{"compound": "ZrTaSi", "space_group": "P4/nmm", "system": "(100) surface, 5.7 Å film", "method": "HISS", "calculated energy gap [eV]": 0.0}
{"compound": "NpAsTe", "space_group": "P4/nmm", "method": "HSE12s", "calculated energy gap [eV]": 0.0}
{"compound": "Sc3AuIn2 (110) surface", "space_group": "No. 123", "system": "9.4 Å thick film", "method": "DFT-PBEsol", "calculated energy gap [eV]": 0.0}
{"compound": "CaNi2Ga2 (100) surface", "space_group": "No. 139", "system": "8.1 Å thick film", "method": "DFT (LDA)", "calculated energy gap [eV]": 0.0}
{"compound": "SrCaSn (110) surface", "space_group": "No. 216", "system": "13.6 Å thick film", "method": "HSEsol", "calculated energy gap [eV]": 0.7}
{"compound": "LaCuNiGe2", "space_group": "P4/nmm", "system": "(100) surface, 8.4 Å film", "method": "vdW-DF2", "calculated energy gap [eV]": 0.0}
{"compound": "TaPt2S3Se3", "space_group": "No. 8", "system": "2D sheet, thickness 1 layer", "method": "HSE06+D3(BJ)", "calculated energy gap [eV]": 0.0}
{"compound": "Pt2NiCu3 (001) surface", "space_group": "No. 141", "system": "22.0 Å thick film", "method": "DFT-HSE06", "calculated energy gap [eV]": 0.0}
{"compound": "Cs3KHf4Te8", "space_group": "No. 160", "method": "DFT-HSE06", "calculated energy gap [eV]": 0.0}
{"compound": "In2Te", "space_group": "C2/m", "system": "(010) surface, 10.9 Å film", "method": "DFT-HSE06", "calculated energy gap [eV]": 0.0}
{"compound": "PtAu", "space_group": "P4/nmm", "method": "DFT-HSE06", "calculated energy gap [eV]": 0.0, "expt.": "Au0.5Pt0.5 (alloy): band gap = 0 eV (metallic, no gap)"}
{"compound": "SrPdAs", "space_group": "P63/mmc", "method": "BLYP", "calculated energy gap [eV]": 0.0}
{"compound": "Cu2HfP2", "space_group": "P-3m1", "system": "(11-20) surface, 9.4 Å film", "method": "DFT-HSE06", "calculated energy gap [eV]": 0.0}
{"compound": "Ni6TiSi4", "space_group": "P-6m2", "method": "HSEsol", "calculated energy gap [eV]": 0.0}
{"compound": "Zn4SeSTe2", "space_group": "No. 82", "method": "SG4", "calculated energy gap [eV]": 1.3}
{"compound": "HfCoSi3 (100) surface", "space_group": "No. 65", "system": "3.8 Å thick film", "method": "DFT-r2SCAN", "calculated energy gap [eV]": 0.0}
{"compound": "ScAsTe (010) surface", "space_group": "No. 62", "system": "5.8 Å thick film", "method": "DFT-PBEsol", "calculated energy gap [eV]": 0.0}
{"compound": "Cs2PbF2Cl2", "space_group": "I4/mmm", "system": "(100) surface, 7.3 Å film", "method": "DFT-HSE06", "calculated energy gap [eV]": 4.7}
{"compound": "SrAgBiSe3 (010) surface", "space_group": "No. 11", "system": "6.3 Å thick film", "method": "DFT-r2SCAN", "calculated energy gap [eV]": 1.1}
{"compound": "HfTiSnSe3S3", "space_group": "No. 8", "method": "HSE06+D3", "calculated energy gap [eV]": 1.0}
{"compound": "SbS2", "space_group": "C2/m", "system": "sheet, 2 layers", "method": "HISS", "calculated energy gap [eV]": 2.2}
{"compound": "AuAlTe2", "space_group": "No. 122", "method": "PBE0", "calculated energy gap [eV]": 1.8}
{"compound": "LaSc3As4Te4", "space_group": "No. 6", "method": "DFT-r2SCAN", "calculated energy gap [eV]": 0.2}
{"compound": "Mg3Hf3Zr (0001) surface", "space_group": "No. 176", "system": "9.9 Å thick film", "method": "DFT-HSE06", "calculated energy gap [eV]": 0.0}
{"compound": "HfCu2", "space_group": "P6/mmm", "method": "HSE03", "calculated energy gap [eV]": 0.0}
{"compound": "Cs2PdNiH6", "space_group": "No. 164", "method": "HSEsol+SOC", "calculated energy gap [eV]": 0.6}
{"compound": "IrCo4Al5 (010) surface", "space_group": "No. 65", "system": "10.1 Å thick film", "method": "r2SCAN+rVV10", "calculated energy gap [eV]": 0.0}
{"compound": "ULa2O6", "space_group": "P-3m1", "system": "(11-20) surface, 7.8 Å film", "method": "HISS+SOC", "calculated energy gap [eV]": 3.7}
{"compound": "FePt2", "system": "(10-10) film, about 13 Å thick, with Ru for the outermost Fe", "method": "DFT-HSE06", "calculated energy gap [eV]": 0.0}
{"compound": "Li2WO4-IV", "space_group": "C2/c", "system": "(001) surface, 12.5 Å film", "method": "sX-LDA", "calculated energy gap [eV]": 5.1, "expt.": "bulk Li2WO4 (R-3): optical gap = 3.5 eV (indirect-transition Tauc fit, Kubelka-Munk Tauc plot)"}
{"compound": "DyNiSb2 (100) surface", "space_group": "No. 129", "system": "4.3 Å thick film", "method": "DFT-PBEsol", "calculated energy gap [eV]": 0.0}
{"compound": "VAsTe", "space_group": "No. 71", "method": "DFT-r2SCAN", "calculated energy gap [eV]": 0.0}